Computed values

With r2SCAN, we obtain for a Ga atom (with a share of the trapped electrons; neighbours O at 1.84, 1.96 and 1.99 Å; nearest metal Ga at 2.46 Å; 3.64 Å from the defect) at interstitial H (charge -1; as a hydroxyl; nearest metals Zn at 2.6 Å, In at 2.6 Å, In at 2.7 Å, Ga at 3.0 Å and In at 3.4 Å) in amorphous InGaZnO4 cooled from the melt at 270 K/ps (remark: a learned potential made the glass; metals trap two of the electrons, and in HSE06 such forms are almost never as stable as charge +1) a change in s-orbital occupation in the atomic sphere relative to the same atom in the defect-free structure of 0.12. Calculations on a Nb substitutional on Si (Nb_Si) in low quartz (SiO2) (lowest-energy structure taken separately for each charge) with HSE06 (remark: not checked against measurements) yield a relaxation volume ΔV_rel of the +1 charge state, Fermi energy at the valence band edge of 13.5 Å3, a relaxation volume ΔV_rel of the +1 charge state, Fermi energy at the conduction band edge of 30.3 Å3, a biaxial strain coefficient of the formation energy ((001) plane, tensile strain positive) in charge state +1, Fermi energy at the valence-band maximum of -44 meV/%, a dE_f/dε for uniaxial stress ∥ [100] (ε > 0 in tension, q = +1, EF = E_VBM, min. over orientations) of -37 meV/% and a maximum strain derivative of the defect formation energy over orientations, uniaxial tension along [100], charge state +1, Fermi level at the VBM of 11 meV/%.